We ran r2SCAN+U on NiVF8 (C2/m) and found that its heat of formation is -2.30 eV/atom.
We ran r²SCAN on tetragonal zinc gallium tin arsenide (ZnGa2SnAs4) (I-4) and found that its heat of formation is -0.35 eV/atom.
When rhombohedral lithium zinc phosphide (LiZnP) (R3m) is calculated with r²SCAN, the heat of formation is -0.57 eV/atom.
We ran GGA-PBE on orthorhombic intermetallic Li2In (Cmcm) and found that its heat of formation is -0.30 eV/atom.